compound; symmetry; system; method; remark; result; expt.
Pb2GeSn; P3m1; -; DFT-r2SCAN; -; volume 35.0 Å³/atom; -
In2GaAl3P6; P-4m2; (110)-plane biaxial strain: -3%; HSE06@PBE; -; calculated band gap 1.97 eV; -
HfNBr; -; sheet; DFT-PBE; -; ionization energy 6.14 eV; -
Sc2InAlN4; R-3m; -; PET-OMAD-S (machine-learned potential); -; volume 10.8 Å³/atom; -
MgSiN2; R3m; -; DFT-PBE; -; volume 11.1 Å³/atom; -
Ru2PtCoSi4; Pm; -; DFT-PBEsol; -; "density of states within about 0.2 eV of the Fermi level 0.357 states/eV per atom; spin polarisation near the Fermi level -22.89 %; largest spin moment on one atom 0.425 μB"; -
HgMg7Te8; Pm; -; DFT-r2SCAN; -; hole mass (harmonic mean over directions) 0.440 m_e; -
fcc cobalt; -; -; DFT-PBEsol; -; net moment 1.63 μB/atom; saturation moment per atom 1.7 μB (fcc, bulk phase value)
Li3SbS3; R3c; -; PET-OMAD-S (machine-learned potential); -; lowest optical phonon at the zone centre (negative if imaginary) -41.41 cm⁻¹; -
B4N3P; P-43m; -; DFT-PBEsol; -; bulk modulus 289 GPa; -
RbCdNiF6; Imma; -; PBE+U; -; net moment 0.00 μB/atom; -
GeSi7C8; P3m1; -; DFT-PBEsol; -; "transverse speed of sound in a polycrystal 7.082 km/s; elastic Debye temperature 1059 K"; -
Cu2InScO4; P-3m1; -; r2SCANh; -; calculated band gap 1.64 eV; -
SiGe; P3m1; -; DFT-PBE; -; "elastic constant C33 162.7 GPa; elastic constant C44 49.78 GPa"; -
WReS2Se2; Pm; (001)-plane biaxial strain: +4.5%; DFT (LDA); -; calculated band gap 0.00 eV; -
FeBSe3; R-3c; -; DFT-PBE; doubtful; energy of formation 0.00 eV/atom; -
MgPdF4; Cmmm; -; DFT-PBEsol; -; volume 12.3 Å³/atom; -
LiCH3O3; Pna21; (001)-plane biaxial strain: -1.5%; PBEsol+D3; -; mean electron mass 2.77 m_e; -
L12 PdCu3; Pm-3m; (001)-plane biaxial strain: -1.5%; MEAM (force field); -; "energy relative to the unstrained cell 2.449 meV/atom; mean in-plane stress, positive in tension -2.247 GPa"; -
Cu2AsCl; P-6m2; -; PBE+D3; -; density of states within about 0.4 eV of the Fermi level 0.278 states/eV per atom; -
ScGaAl2N4; Pm; (001)-plane biaxial strain: -0.8%; DFT (LDA); -; calculated band gap 3.18 eV; -
GeSi2O6; C2; -3% biaxial strain in the (001) plane; rigid-ion Morse (force field); -; "energy relative to the unstrained cell 6.098 meV/atom; mean in-plane stress, positive in tension -2.511 GPa"; -
Mo3RuPt2Si3; P3m1; fixed Mo3RuNi2Si3 cell; WC; -; density of states within about 0.2 eV of the Fermi level 0.311 states/eV per atom; -
Hf3Zr2N5; R-3m; (0001)-plane biaxial strain: -2%; DFT-PBE; -; strain normal to the (0001) plane 1.755 %; -